Simulation summary

Q: What does HSEsol give for the (1 1 1) surface of Cs<sub>2</sub>ThCl<sub>6</sub> (Fm-3m) (6.2 Å slab)?
A: The calculated E<sub>g</sub>^dir is 6.631 eV.

Task: estimate the rev-vdW-DF2 result for the (101) surface of SrCu4Sn2 (I4/mcm) (8.4 Å film) (remark: doubtful: it includes the strain energy of another functional's geometry).
Answer: specific surface energy 0.93 J/m^2

Q: What does DFT (r2SCAN) give for In5Al3P7As (R3m)?
A: The a is 4.076 Å and the cell length c is 80.14 Å.

Q: What does DFT-PBEsol give for AgInSe<sub>2</sub>O<sub>8</sub> (C2/m)?
A: The G<sub>VRH</sub> is 19.04 GPa, the modulus of elasticity (Hill average) is 48.86 GPa, the VRH Poisson's ratio is 0.283, the polycrystalline longitudinal sound velocity is 3.624 km s⁻¹, the transverse elastic wave velocity in the polycrystal is 1.994 km s⁻¹ and the Debye temperature derived from elastic moduli is 270.1 K.